Simulation summary

LAK ΔSCF on r2SCAN geometries run on InGaZnO4 (amorphous, low density, 5.24 g/cm³), In atom (neighbours O at 2.13, 2.15, 2.16 and 2.32 Å; H at 1.75 Å; nearest metal Ga at 3.00 Å; 1.75 Å from the defect) at an O vacancy holding one H (charge -1; as H on metal; the missing O was bonded to 1 In, 1 Ga and 1 Zn; nearest metals Ga at 1.5 Å, Zn at 1.7 Å, In at 2.3 Å, Zn at 3.0 Å and Zn at 3.3 Å) (remark: not checked against measurements; a learned potential made the glass; it may ionize in a larger cell; metals trap two of the electrons, and in HSE06 such forms are almost never as stable as charge +1; without the cell's charged background, about 0.2 eV higher per unit of positive charge) finished: core-level In 3d binding-energy shift (relative to its element's mean in the defect-free film) = -0.49 eV
rev-vdW-DF2 run on the reaction Al(N(CH3)2)2* + ZrI4* → Al(N(CH3)2)2I* + ZrI3* on Al-terminated D023-ZrAl3(110) finished: Zr-I distance in the transition state (breaking bond) = 3.73 Å, Al-I distance in the transition state (forming bond) = 3.23 Å, magnitude of the transition state's imaginary frequency (rigid slab) = 56 cm-1, net Bader charge on the adsorbate in the transition state = -1.77 e, zero-point correction to the forward barrier = 0.00 eV
GGA-PBEsol run on N_i in a supercell of a-ZrO2 between TiN(001) electrode slabs with an added 5.2 O per nm², 0.9 angstrom from the electrode's outer atomic plane at interface no. 1, 8.6×10¹³ per square centimetre (remark: one site in one model) finished: number of Bader electrons that the electrode gains from the defect = -0.89, Bader charge of the N atom = -0.96 e
r2SCAN+rVV10 run on Mo(CO)6 on clean GaAs(110), adsorbed as the whole molecule, 0.74 per square nanometre finished: deformation energy of the surface = 0.01 eV, deformation energy of the adsorbate = 0.01 eV, interaction energy of the deformed adsorbate and surface = -0.59 eV, nonlocal dispersion term of the adsorption energy = -0.38 eV
r2SCAN + one-dimensional multiphonon theory with HSE06 coupling run on anatase TiO2 in I41/amd, Al on Ti's site, net spin 1 μB at charge 0 and 0 μB at charge -1 (remark: the same atoms are lower as another defect; other routes probably dominate; such values missed their lab check badly, and real capture can be far faster) finished: direct multiphonon capture cross-section at 300 K (electron capture at charge 0) = 9e-21 cm²
LAK on r2SCAN geometries run on amorphous In-Ga oxide (In:Ga = 1:2), O atom (bonded to 2 In and 1 Ga; 2.33 Å from the defect) at an O vacancy (charge +2; the missing O was bonded to 2 In and 1 Ga; nearest metals Ga at 2.1 Å, In at 2.2 Å, In at 2.4 Å, Ga at 2.9 Å and Ga at 3.4 Å) (remark: such values missed their lab check; a learned potential made the glass) finished: quadrupole coupling C_Q of ¹⁷O = 6.26 MHz
ωB97M-V//ωB97X-D3(BJ) run on gas-phase silylation Ni(CH2CHCH2)Cp + Si2Cl6 → Ni(SiCl3)Cp + SiCl3CH2CHCH2 (remark: not checked against measurements; a ground state's spin is unsure) finished: reaction enthalpy at 298 K = 8.8 kJ/mol, Gibbs energy of reaction at 100 °C and 1 bar = -12.8 kJ/mol, Gibbs energy of reaction at 200 °C and 1 bar = -18.1 kJ/mol, Gibbs energy of reaction at 300 °C and 1 bar = -23.3 kJ/mol, Gibbs energy of reaction at 400 °C and 1 bar = -28.4 kJ/mol
r2SCAN on r2SCAN+rVV10 geometries run on GaN(10-10) fully covered with Ga-NH2 and N-H groups (one NH2 per top Ga, one H per top N), Hf atom (in C6H18HfN3; bonded to 3 N, and to 2 N of the surface) of the adsorbed product of the step N-H* + Hf(NMe2)4 → N-Hf(NMe2)3* + HNMe2, θ = 1.01 nm⁻² (remark: the product may have lower forms) finished: Bader charge of Hf (ground state) = 2.39 e, Bader charge of Hf (with the core hole, counting its charge) = 2.40 e, adsorbate's gain of Bader electrons with the core hole (which overstates the charge transfer) = 0.32
r2SCAN on HSE06 geometries run on Si2N2O (disilicon dinitride oxide) in Cmc2_1, F_O-O_N associate, charge +1, spin 1/2, about C1 symmetry, nucleus: O with 3 Si at 1.72 to 1.86 Å, part of the defect, 1.86 Å from the atom with the most spin (remark: this charge is never the stable one) finished: quadrupole coupling eQVzz/h of ¹⁷O = 5.75 MHz, net spin on the atom (in its Voronoi cell) = 0.108 electrons
r²SCAN run on amorphous Ga-Zn oxide (Ga:Zn = 5:1), Ga atom (bonded to 4 O; 3.37 Å from the defect) at interstitial H (charge +1; as a hydroxyl; nearest metals Ga at 2.3 Å, Ga at 2.4 Å, Ga at 2.5 Å, Ga at 2.6 Å and Ga at 3.4 Å) (remark: not checked against measurements; a learned potential made the glass; includes a lasting rearrangement of the glass; without the cell's charged background, about 0.2 eV higher per unit of positive charge; with the core hole its sign may differ) finished: initial-state Ga 1s binding-energy shift (relative to its element's mean in the defect-free film) = -0.01 eV, initial-state Ga 1s binding-energy shift (relative to the same atom without the defect) = -0.07 eV
r2SCAN + transition-state theory run on O vacancy in amorphous In–Ga–Zn–O with a cation ratio In:Ga:Zn of 2:1:2, sample #2, 161 atoms (remark: a learned potential made the glass; not checked against measurements) finished: log10 of the diffusivity's Arrhenius prefactor in cm²/s (charge +2, 100 to 400 °C) = -1.5
ωB97M-V/SMD//B3LYP-D4 run on INT3 of Al-As bond cleavage in the Al(OH)2(H2O)-AsH2 cluster model of AlAs by H3PO4 in aqueous solution, 3 further explicit waters, etchant at 1 mol/L, a path on which the metal first binds the new group; at this point: with the bond whole and a new group other than water on the metal finished: Al-As Wiberg bond order (bond to the leaving group) = 0.41, intrinsic atomic orbital charge on the central Al = 1.43 e, intrinsic atomic orbital charge on the leaving As = 0.27 e
G0W0@ωB97X-D3(BJ)//ωB97X-D3(BJ) run on gaseous Nb(SH)4, name: tetrakis(sulfanyl)niobium (remark: not checked against measurements) finished: binding energy of occupied level 13 (counted from the highest, with levels of like energy grouped) = 22.4 eV
r2SCAN molecular dynamics run on initially bare W(110), then modified (added O: 10.6 per nm²), recoil ejection of O from the surface, kick along the outward normal to the O atom, which has 3 O-W bonds to the surface and is outermost, 0.85 nm² cell at 0 K (remark: not checked against measurements) finished: outward kinetic energy left to the O once it has escaped (estimated after a recoil of 7.486 eV) = 0.24 eV, outward kinetic energy left to the O once it has escaped (estimated after a recoil of 10.21 eV) = 3.01 eV
DD-r2SCAN run on hexagonal La2O3 in P-3m1, Sb on La's site, net spin 1 μB at charge -1 and 0 μB at charge -2, in a metastable form at charge -1 (remark: one charge is never the lowest (negative U); such values missed their lab check) finished: vertical emission energy if radiative (electron capture at charge -1) = 1.15 eV, vertical photoionization energy (electron release from charge -2) = 3.31 eV
LAK ΔSCF on r2SCAN geometries run on In-Ga-O in the amorphous phase (In:Ga at. ratio 1:1), O atom (neighbours In at 2.04 Å (which has 5 O), In at 2.10 Å (6 O), In at 2.11 Å (6 O)), pristine, quenched model 5 (remark: not checked against measurements; a learned potential made the glass) finished: core-level O 1s binding-energy shift (relative to its element's mean in the defect-free film) = -1.26 eV